Task: estimate the r2SCAN+rVV10 result for intermetallic BaTl$_{3}$ (space group P6$_{3}$/mmc, hexagonal).
Answer: theoretical density 9.63 g/cm3, energy above the convex hull of competing phases 5 meV atom⁻¹, E$_{coh}$ per atom 2.72 eV/atom and density of states at the Fermi level 0.48 per eV per atom